Crystal & Symmetry & Functional & Elastic anisotropy index Aᵁ \\
\hline
quaternary Heusler MnFeCoGe & - & r²SCAN & 2.3 \\
intermetallic NiRh$_4$Pd & P4/mmm & r²SCAN & 0.38 \\
iron rhodium gallium silicide (Fe$_4$Rh$_2$GaSi) & P$\bar{4}$m2 & r²SCAN & 7.4 \\
strontium rhodium copper antimonide (SrRhCuSb$_2$) & P4/nmm & r²SCAN & 0.24 \\